Calculated properties

Al1 As2 Ga2 In1 Sb2 [Cm] | PBE+D3(BJ) | theoretical band gap 0.0 eV